Simulation summary

Crystal & Symmetry & System & Method & Remark & Formation energy E_f [eV] \\
\hline
hexagonal trisodium antimonide & - & neutral oxygen interstitial, 24-atom cell, Na-rich & MACE-MPA-0 (machine-learned potential) & - & -2.65 \\
monoclinic ordered W₀.₅Mo₀.₅Si₂ & C2/m, No. 12 & neutral molybdenum-on-tungsten antisite defect, 36-atom cell, from the pure elements & rSCAN & doubtful: it includes the strain energy of another functional's geometry & -0.47 \\
CuPt-ordered In₀.₅Ga₀.₅Sb & - & neutral gallium vacancy defect, 28-atom cell, from the pure elements & WC & doubtful: it includes the strain energy of another functional's geometry & 1.94 \\
hexagonal Hf₂S (dihafnium sulfide) & P6₃/mmc, No. 194 & neutral carbon interstitial, 24-atom cell, Hf-rich & DFT-PBE & doubtful: it includes the strain energy of another functional's geometry & -1.60 \\
trigonal Bi₆SeTe₅ & P3m1, No. 156 & neutral bismuth vacancy defect (site 6 of 6), 36-atom cell, from the pure elements & DFT (LDA) & - & 1.72 \\
tetragonal Ge₂HfO₈Zr & I-4m2, No. 119 & neutral germanium vacancy defect (site 2 of 2), 36-atom cell, from the pure elements & SevenNet-0 (machine-learned potential) & - & 10.60 \\
tetragonal BaCu₃Ga₄ & P4/mmm, No. 123 & neutral copper vacancy defect (8-fold site), 32-atom cell, from the pure elements & DFT-PBEsol & doubtful: it includes the strain energy of another functional's geometry & 0.86 \\
monoclinic ordered Mg₀.₂₅Zn₀.₇₅O & Pm, No. 6 & neutral oxygen vacancy defect (site 1 of 4), 32-atom cell, from the pure elements & DFT-PBE & doubtful: it includes the strain energy of another functional's geometry & 3.30 \\
orthorhombic ordered W₀.₇₅Mo₀.₂₅Si₂ & Pmmm, No. 47 & neutral tungsten vacancy defect (site 1 of 2), 24-atom cell, from the pure elements & PET-OMAD-S (machine-learned potential) & - & 3.45 \\
WSSe & P-6m2 & neutral S interstitial, 24-atom cell, from the pure elements & r2SCAN+rVV10 & doubtful: it includes the strain energy of another functional's geometry & 3.25 \\
orthorhombic In₂N₃Sc & Cmc2₁, No. 36 & neutral indium vacancy defect (site 1 of 2), 24-atom cell, from the pure elements & DFT-PBE & - & 6.11 \\
CuAu-ordered Ga₀.₅Al₀.₅As & P-4m2, No. 115 & neutral gallium-on-arsenic antisite defect, 32-atom cell, from the pure elements & PBE+D3(BJ) & doubtful: it includes the strain energy of another functional's geometry & 2.68 \\
monoclinic AlAs₃Ga₂ & P2₁, No. 4 & neutral gallium-on-aluminum antisite defect, 24-atom cell, from the pure elements & DFT (LDA) & doubtful: it includes the strain energy of another functional's geometry & 0.32 \\
monoclinic Al₄Ga₃InN₈ & Pm, No. 6 & neutral gallium-on-aluminum antisite defect (site 1 of 4), 32-atom cell, from the pure elements & DFT (LDA) & doubtful: it includes the strain energy of another functional's geometry & 1.84 \\
hexagonal HfN₂Ta & P-6m2, No. 187 & neutral nitrogen vacancy defect, 36-atom cell, from the pure elements & DFT-r2SCAN & - & 3.33 \\
Cu2InAlO4 & R-3m & neutral Cu-on-Al antisite, 32-atom cell, from the pure elements & DFT-PBE & - & 5.68 \\